First-principles data

crystal & symmetry & system & method & remark & result \\
\hline
hexagonal Pt$_{6}$Ge$_{2}$Si & #189 & +2% [1$\bar{1}$00] uniaxial strain & GGA-PBEsol & - & density of states within about 0.2 eV of the Fermi energy 0.204 states/eV per atom \\
Mn3Co3Pt2 & P-4m2 & +1% uniaxial strain along [001] & GGA-PBE & - & density of states within about 0.2 eV of the Fermi energy 1.465 states/eV per atom; spin polarisation near the Fermi level -8.03 %; largest on-site spin moment 3.271 μB; E$_{strain}$ 0.460 meV/atom; σ (uniaxial, tension positive) 1.073 GPa \\
hexagonal ordered Hf$_{0.5}$Zr$_{0.5}$N & #187 & - & rSCAN & - & density of states within about 0.2 eV of the Fermi energy 0.249 states/eV per atom \\
orthorhombic ordered NiGe$_{0.5}$Si$_{0.5}$ & #25 & -1% [100] uniaxial strain & PBE+D2 & - & density of states within about 0.2 eV of the Fermi energy 0.319 states/eV per atom; average band velocity magnitude at E$_{F}$ 5.750 10⁵ m/s \\
monoclinic WReS$_{4}$ & #8 & biaxial ε$_{∥}$ = +1.5%, (100) plane & r²SCAN+D3(BJ) & - & density of states within about 0.2 eV of the Fermi energy 0.478 states/eV per atom; E$_{strain}$ 4.321 meV/atom; avg. in-plane stress (+ = tension) 2.434 GPa \\
B2 TiCu & #221 & P4/mmm symmetry prior to optimization & GGA-PBE & doubtful & density of states within about 0.2 eV of the Fermi energy 0.802 states/eV per atom; spin polarisation near the Fermi level -4.04 % \\
rhombohedral ordered Zr$_{0.5}$Ti$_{0.5}$N & #166 & - & r²SCAN & - & density of states within about 0.2 eV of the Fermi energy 0.381 states/eV per atom \\
trigonal Sn$_{2}$HgSeTe$_{2}$ & #164 & -1.5% equibiaxial strain in (0001), other strain components zero & revPBE & - & density of states within about 0.2 eV of the Fermi energy 0.396 states/eV per atom \\
cubic tungsten triselenide & #221 & - & GFN1-xTB (tight binding) & - & density of states within about 0.2 eV of the Fermi energy 0.658 states/eV per atom; average band velocity magnitude at E$_{F}$ 2.999 10⁵ m/s; ΔE relative to P4/ncc 300.8 meV/atom \\
tungsten disulfide & - & 2D slab, uniaxial Δa/a$_{0}$ = +1.5%, with a the shortest lattice vector & GGA-PBE & - & density of states within about 0.2 eV of the Fermi energy 0.299 states/eV per atom; E$_{strain}$ 1.930 meV/atom; uniaxial stress (tension positive) 1.460 N/m \\
orthorhombic RuNiSnSi & #31 & biaxial ε$_{∥}$ = +1.6%, (100) plane & DFT-LDA & - & density of states within about 0.2 eV of the Fermi energy 0.467 states/eV per atom \\
rhombohedral ordered Cd$_{0.8}$Zn$_{0.2}$O & #166 & +1.6% equibiaxial strain in (0001), other strain components zero & DFT-LDA & doubtful & density of states within about 0.2 eV of the Fermi energy 0.037 states/eV per atom \\
cubic TiW & #221 & ε = +2.4% along [111], all other strain components zero & GGA-PBE & - & density of states within about 0.2 eV of the Fermi energy 1.737 states/eV per atom; average band velocity magnitude at E$_{F}$ 4.290 10⁵ m/s; E$_{strain}$ 6.969 meV/atom; σ (uniaxial, tension positive) 6.099 GPa \\
tetragonal HgSnSTe & #123 & - & revPBE & - & density of states within about 0.2 eV of the Fermi energy 0.248 states/eV per atom; average band velocity magnitude at E$_{F}$ 7.546 10⁵ m/s \\
orthorhombic TiNbGe$_{2}$ & #65 & biaxial ε$_{∥}$ = -0.5%, (001) plane & GGA-PBEsol & - & density of states within about 0.2 eV of the Fermi energy 0.532 states/eV per atom; average band velocity magnitude at E$_{F}$ 4.223 10⁵ m/s; E$_{strain}$ 0.387 meV/atom; avg. in-plane stress (+ = tension) -0.887 GPa \\
Ni3Sn2Bi2 & C2/m & +3% biaxial strain in the (001) plane & r²SCAN & - & density of states within about 0.2 eV of the Fermi energy 0.464 states/eV per atom; E$_{strain}$ 13.74 meV/atom; avg. in-plane stress (+ = tension) 3.728 GPa \\